First-principles data

r2SCAN meta-GGA run on YMnIrGe₂ (space group I4̄m2) finished: EFG Vzz (Ir) = 4.48 ×10²¹ V/m², iridium electric field gradient (EFG) asymmetry parameter = 0.12, Ir quadrupolar coupling constant CQ (absolute value) = 88.4 MHz, maximum iridium nuclear quadrupole resonance (NQR) frequency = 44.3 MHz